compound	case	theory	remark	electronic free energy relative to AcBbA BcCaB stacking with 3×10¹³ electrons per cm² [meV per unit cell]
bilayer of α-In2Se3 (fourfold side down) on α-In2Se3 (fourfold side up) midway between AcBbA BcCaB and AcBbA CaAbC stacking	anions in capital letters, lowest plane first, gate-doped equally from both sides, carrier distribution at 300 K, atoms not allowed to move	rev-vdW-DF2 with spin-orbit coupling	not checked against measurements	20.14